Simulation summary

formula	space group	case	theory	remark	result
C10H10Cl4N2Pt	C2/m	-	HISS	-	computed band gap 2.52 eV
ordered NbMnNiAl0.75Ga0.25	P-43m	-	r2SCAN	-	average DOS within approximately ±0.4 eV of the Fermi level 0.733 states/eV per atom; Hill-averaged shear modulus GH 72.62 GPa; Hill Young's modulus EH 194.7 GPa; elastic constant C11 251.0 GPa; elastic constant C12 180.2 GPa; elastic constant C44 117.0 GPa
Cu3Pd4Ge	I4/mmm	(001) plane strained biaxially by +2.4%, remaining dimensions unchanged	MACE-MPA-0 (machine-learned potential)	-	elastic strain energy 13.78 meV per atom; direction-averaged in-plane stress σip (positive for tension) 6.175 GPa
Al4Cu2Ru	Cmmm	-	HSE06	doubtful: the k-mesh, or the interpolation on it, may be too coarse	Hill-averaged shear modulus GH 88.53 GPa; Hill Young's modulus EH 218.7 GPa
ordered In0.8Ga0.2P0.8As0.2	R3m	-	r2SCAN	-	heat of formation -0.37 eV/atom
AlWSe4	Cmmm	-	r2SCAN	-	heat of formation -0.38 eV/atom
Al5GaP6	P31m	[11-20] axis strained by +1%, remaining dimensions unchanged	LDA	-	computed Eg^dir 1.957 eV
Co2Cu4Al9	P-3m1	-	SevenNet-0 (machine-learned potential)	-	elastic constant C44 31.74 GPa; Poisson's ratio from the Hill-averaged bulk and shear moduli 0.370; polycrystalline longitudinal sound velocity 5.884 km/s; S-wave velocity of the polycrystalline material 2.669 km/s; Debye temperature (elastic) 368.6 K